crystal & symmetry & method & result \\
\hline
Ir1 La6 Pd3 & P2$_1$/c, no. 14 & r²SCAN & electrons per atom (filled shells, La 5d) 2.0; band centre from the Fermi level (filled shells, La 5d) -2.01 eV; electrons per atom (filled shells, La 4f) 0.2; band centre from the Fermi level (filled shells, La 4f) -2.30 eV; electrons per atom (filled shells, Ir 5d) 7.9; band centre from the Fermi level (filled shells, Ir 5d) -3.09 eV \\
Au1 Ba1 Sb1 Te3 & P2$_1$/m, no. 11 & r²SCAN+rVV10 & electrons per atom (filled shells, Ba 5p) 6.0; band centre from the valence band top (filled shells, Ba 5p) -13.82 eV; electrons per atom (filled shells, Au 5d) 9.8; band centre from the valence band top (filled shells, Au 5d) -4.06 eV; electrons per atom (filled shells, Sb 5s) 2.0; band centre from the valence band top (filled shells, Sb 5s) -9.01 eV \\
Ba1 La2 Mn2 O7 & I4/mmm, no. 139 & r²SCAN+U & electrons per atom (filled shells, Ba 5p) 5.9; band centre from the Fermi level (filled shells, Ba 5p) -12.22 eV; electrons per atom (filled shells, La 5d) 1.2; band centre from the Fermi level (filled shells, La 5d) -4.24 eV; electrons per atom (filled shells, La 4f) 0.2; band centre from the Fermi level (filled shells, La 4f) -3.43 eV \\
C$_{21}$H$_{15}$BrOS & P-1, no. 2 & r²SCAN+rVV10 & electrons per atom (filled shells, C 2p) 2.8; band centre from the valence band top (filled shells, C 2p) -5.09 eV; electrons per atom (filled shells, H 1s) 0.7; band centre from the valence band top (filled shells, H 1s) -6.12 eV; electrons per atom (filled shells, O 2p) 4.2; band centre from the valence band top (filled shells, O 2p) -5.89 eV \\